Simulation summary

Compound & Space group & Method & Calculated bandgap [eV] \\
\hline
Cd1 Cu2 Ge1 S1 Se3 & Cm, #8 & HSEsol & 0.99 \\